Simulation summary

## bare Co(0001), Cl atom (bonded to 3 Co of the surface) of reacted WOCl4 (split into Cl3OW (on Co) and Cl (on Co)), coverage 1.19 per nm²
r2SCAN ΔSCF on r2SCAN+rVV10 geometries results
remark: its lab check passed, but had no case like this; other products may be lower
core-level Cl 2p3/2 binding energy (from the Fermi level, calibrated to one measured line): 198.58 eV

## clean m-ZrO₂(1̄11), C atom (in C3H5O2; bonded to 2 H and 2 C) of reacted EtCOOH (split into C3H5O2 (on Zr) and H (on O)), areal coverage of 0.75 per square nanometer
r2SCAN on r2SCAN+rVV10 geometries results
remark: other products may be lower
Bader charge of C (ground state): 0.06 e
Bader charge of C (with the core hole, counting its charge): -1.07 e
adsorbate's gain of Bader electrons with the core hole (which overstates the charge transfer): 0.15

## gallium zinc oxide (amorphous, 1 Ga per 2 Zn), O atom (bonded to 3 Zn; 3.43 Å from the defect) at an O vacancy (charge 0; the missing O was bonded to 1 Ga and 3 Zn; nearest metals Zn at 1.5 Å, Ga at 1.7 Å, Zn at 2.2 Å, Zn at 2.2 Å and Zn at 3.3 Å)
r²SCAN results
remark: not checked against measurements; a learned potential made the glass; with the core hole its sign may differ
initial-state O 1s binding-energy shift (relative to its element's mean in the defect-free film): -0.63 eV
initial-state O 1s binding-energy shift (relative to the same atom without the defect): -0.03 eV

## amorphous indium gallium zinc oxide with an atomic ratio of In:Ga:Zn = 2:1:1, O atom (neighbours Ga at 1.85 Å (which has 4 O), Zn at 1.91 Å (4 O), In at 2.23 Å (5 O), In at 2.24 Å (6 O); 3.13 Å from the defect) at an O vacancy (charge +2; the missing O was bonded to 1 In and 2 Ga; nearest metals Ga at 1.7 Å, Ga at 2.2 Å, In at 2.3 Å, Zn at 3.1 Å and In at 3.3 Å), smeared by 1 eV, energy axis anchored to the peak position measured for ZnO
r2SCAN with a full core hole results
remark: not checked against measurements; a learned potential made the glass; includes a lasting rearrangement of the glass
peak cross-section of the O K-edge absorption (1st of 5 peaks): 0.87 Mb
peak cross-section of the O K-edge absorption (2nd of 5 peaks): 0.99 Mb
peak cross-section of the O K-edge absorption (3rd of 5 peaks): 0.90 Mb
peak cross-section of the O K-edge absorption (4th of 5 peaks): 0.57 Mb
peak cross-section of the O K-edge absorption (5th of 5 peaks): 0.37 Mb

## amorphous indium gallium zinc oxide with an atomic ratio of In:Ga:Zn = 10:1:1, In atom (bonded to 5 O; 3.56 Å from the defect) at an O vacancy (charge +2; the missing O was bonded to 2 In and 2 Zn; nearest metals Zn at 2.2 Å, In at 2.3 Å, In at 2.5 Å, Zn at 2.5 Å and In at 3.4 Å)
r²SCAN results
remark: such values missed their lab check, which had only other elements; a learned potential made the glass
quadrupole coupling C_Q of ¹¹⁵In: -113 MHz
field-gradient asymmetry η: 0.64

## layered hexagonal Al₀.₇₅Sc₀.₂₅N alloyed with Mg and Zr (4.17% and 4.17% of the cation sublattice, respectively), flat layers imposed, stress-free, Al₃₂Sc₁₂Zr₂Mg₂N₄₈ SQS supercell, one configuration
r2SCAN+rVV10 results
effective coordination number of Al: 4.5
mean bond length of Al: 1.971 Å
effective coordination number of Zr: 4.8
mean bond length of Zr: 2.091 Å
effective coordination number of Sc: 4.9
mean bond length of Sc: 2.110 Å

## InGaZnO4, recoiling O atom, layered, Ga/Zn-ordered structure, axes b < a < c, bonded to 3 In and 1 Zn, 182-atom cell at 0 K, kicked along [-0.12 -1 0.98], 48° from pointing at a bonded neighbour, on a line that passes 0.6 Å from the Ga atom 4.5 Å ahead, one trajectory after a recoil of 15.7 eV
r2SCAN molecular dynamics results
remark: may be off, as a trajectory didn't conserve energy well
distance of the struck atom from its site (at 314.39 fs): 3.33 Å
distance of the struck atom from its site (at 468.13 fs): 3.52 Å

## cleavage of Si₃H₈* into SiH₃SiHSiH₃* + H* on a Mo₃Si(110) slab terminated by Si and pre-covered by 3.7 PF₃ per nm², slab cell with a surface area of 1.35 nm²
optB88-vdW//rev-vdW-DF2 results
remark: not checked against measurements; the layer rearranges into a higher form than its reference, and a lower one may exist
reaction energy (each species adsorbed separately): -0.19 eV